Calculated properties

1. suspended 6-cation-layer-thick TiO2 membrane cut parallel to the (112) plane of anatase (I41/amd), biaxially strained by -2%, no adsorbates: r2SCAN on r2SCAN+rVV10 geometries (remark: not checked against measurements; these methods wrongly put other TiO2 phases below rutile) energy relative to the bulk rutile (P42/mnm) phase without strain 291.5 meV per cation, energy of the equally strained crystal that it was cut from relative to the bulk rutile (P42/mnm) phase without strain -17.5 meV per cation